Simulation summary

Within r2SCAN+rVV10 shifted to the HSE06 gap, triclinic C20H32Cl2MnN4O12 (P-1, no. 2) is found to have a zero-frequency electronic refractive index of 1.78, a high-frequency dielectric constant of 3.18, a n(589 nm) of 1.86, a birefringence in the long-wavelength limit of 0.588, a birefringence at 589 nm of 0.723 and a photon energy at which the direct absorption coefficient reaches 1 μm⁻¹ of 2.83 eV. rhombohedral TlAg2IrCl6 (R-3, no. 148) was studied in r2SCAN+rVV10 shifted to the HSE06 gap, where its zero-frequency electronic refractive index equals 2.03, its high-frequency dielectric constant equals 4.11, its n(589 nm) equals 2.09, its birefringence in the long-wavelength limit equals 0.007, its birefringence at 589 nm equals 0.011 and its Abbe no. equals 21. Within r2SCAN+rVV10 shifted to the HSE06 gap, K4ScPu3Te8 (R-3m) is found to have a zero-frequency electronic refractive index of 2.52, a high-frequency dielectric constant of 6.35, a n(589 nm) of 2.89, a birefringence in the long-wavelength limit of 0.295, a birefringence at 589 nm of 0.599 and a photon energy at which the direct absorption coefficient reaches 1 μm⁻¹ of 1.75 eV. Within r2SCAN shifted to the HSE06 gap + spin-orbit coupling, Cs4PbCl6 (R-3c) is found to have a zero-frequency electronic refractive index of 1.73, a high-frequency dielectric constant of 2.99, a n(589 nm) of 1.77, a birefringence in the long-wavelength limit of 0.010, a birefringence at 589 nm of 0.011 and an Abbe no. of 26. monoclinic K2AgF5 (C2/c, no. 15) was studied in r2SCAN shifted to the HSE06 gap, where its zero-frequency electronic refractive index equals 1.86, its high-frequency dielectric constant equals 3.47, its n(589 nm) equals 2.20, its birefringence in the long-wavelength limit equals 0.691, its birefringence at 589 nm equals 1.340 and its photon energy at which the direct absorption coefficient reaches 1 μm⁻¹ equals 2.33 eV. monoclinic Li2YbGeOS3 (Cm, no. 8) was studied in r2SCAN shifted to the HSE06 gap, where its zero-frequency electronic refractive index equals 2.21, its high-frequency dielectric constant equals 4.91, its n(589 nm) equals 2.41, its birefringence in the long-wavelength limit equals 0.132, its birefringence at 589 nm equals 0.166 and its photon energy at which the direct absorption coefficient reaches 1 μm⁻¹ equals 2.45 eV. C7H4N4S (P21/c) was studied in r2SCAN+rVV10 shifted to the HSE06 gap, where its zero-frequency electronic refractive index equals 1.92, its high-frequency dielectric constant equals 3.70, its n(589 nm) equals 2.01, its birefringence in the long-wavelength limit equals 0.584, its birefringence at 589 nm equals 0.686 and its Abbe no. equals 13. Within r2SCAN+rVV10 shifted to the HSE06 gap, rhombohedral Li3Sm3ZrSe8 (R-3m, no. 166) is found to have a zero-frequency electronic refractive index of 2.62, a high-frequency dielectric constant of 6.84, a n(589 nm) of 2.94, a birefringence in the long-wavelength limit of 0.174, a birefringence at 589 nm of 0.296 and a photon energy at which the direct absorption coefficient reaches 1 μm⁻¹ of 2.28 eV. Within r2SCAN shifted to the HSE06 gap, rhombohedral ThMo6S8 (R-3, no. 148) is found to have a zero-frequency electronic refractive index of 3.89, a high-frequency dielectric constant of 15.1, a n(589 nm) of 4.72, a birefringence in the long-wavelength limit of 0.213, a birefringence at 589 nm of 0.534 and a photon energy at which the direct absorption coefficient reaches 1 μm⁻¹ of 1.58 eV. Within r2SCAN+rVV10 shifted to the HSE06 gap, monoclinic Sb2Se3 (P2_1/c, no. 14) is found to have a zero-frequency electronic refractive index of 3.33, a high-frequency dielectric constant of 11.1, a n(589 nm) of 4.14, a birefringence in the long-wavelength limit of 0.384, a birefringence at 589 nm of 0.609 and a photon energy at which the direct absorption coefficient reaches 1 μm⁻¹ of 1.80 eV. When Sb2Se3 (Pnma) is measured, the refractive index is 4.05 (at 1550 nm, crystalline state, ellipsometry). When Sb2Se3 (Sb2S3 type, Pnma) is measured, the electronic permittivity is 15.1 (single crystal, along c, 90 K, infrared reflectivity). orthorhombic Sr2MnGaO5 (Ima2, no. 46) was studied in r2SCAN+U shifted to the HSE06 gap, where its zero-frequency electronic refractive index equals 1.94, its high-frequency dielectric constant equals 3.77, its n(589 nm) equals 2.00, its birefringence in the long-wavelength limit equals 0.094, its birefringence at 589 nm equals 0.127 and its Abbe no. equals 21. tetragonal Sr2CaPN (P4/mmm, no. 123) was studied in r2SCAN shifted to the HSE06 gap, where its zero-frequency electronic refractive index equals 2.65, its high-frequency dielectric constant equals 7.02, its n(589 nm) equals 3.05, its birefringence in the long-wavelength limit equals 0.145, its birefringence at 589 nm equals 0.118 and its photon energy at which the direct absorption coefficient reaches 1 μm⁻¹ equals 1.15 eV.